Computed values

compound	case	method	remark	energy of the transition state less that on the clean surface, both relative to the gas [eV]
the reaction Ru(EtCp)2* → Ru(EtCp)* + (EtCp)* on Ru(0001) precovered with 1.3 (EtCp) per nm²	1.59 nm² cell	optB88-vdW//rev-vdW-DF2	the same calculation in rev-vdW-DF2 missed its lab check on clean surfaces' barriers; the clean surface's value is doubtful; DFT didn't follow the whole path	0.02
the reaction BH3* → BH2* + H* on Mo(110) precovered with 10.7 F per nm²	1.12 nm² cell	r2SCAN+rVV10//rev-vdW-DF2	the same calculation in rev-vdW-DF2 missed its lab check on clean surfaces' barriers; the layer has a lower arrangement that the search missed; the layer rearranges into a higher form than its reference, and a lower one may exist	0.24